First-principles data

* TiVC(110) surface (space group I-42d, no. 122), slab thickness = 7.3 Å: v2-sregTM (remark: doubtful: the cells may be in different spin or electronic states, so their differences needn't come from the stated change) work function Φ 3.24 eV
* SrMg2Bi2(100) surface (space group C2/m, no. 12), slab thickness = 9.8 Å: DFT-HSE06 (remark: doubtful) work function Φ 4.10 eV